compound & space group & functional & K$_{0}$ [GPa] \\
\hline
hexagonal platinum zirconium nitride PtZr$_{4}$N$_{3}$ & P6$_{3}$/mmc, hexagonal & r²SCAN & 223 \\
monoclinic GaMgBaLiGeN$_{4}$ & P2/m, monoclinic & r²SCAN & 110 \\
tetragonal beryllium hydride & P4$_{2}$/mnm, tetragonal & r²SCAN & 83 \\
hexagonal tungsten dioxide & P6$_{3}$/mmc, hexagonal & r2SCAN+D4 & 112 \\
orthorhombic Ti$_{2}$N$_{2}$ICl & Pmma, orthorhombic & r2SCAN+rVV10 & 34 \\
orthorhombic strontium yttrium titanium oxide SrYTi$_{2}$O$_{6}$ & Pmn2$_{1}$, orthorhombic & r²SCAN & 192 \\
LiAlW4Si7N16 & R3m & r²SCAN & 123 \\
triclinic copper tantalum oxide Cu$_{3}$Ta$_{7}$O$_{19}$ & P-1, triclinic & r2SCAN+U & 224 \\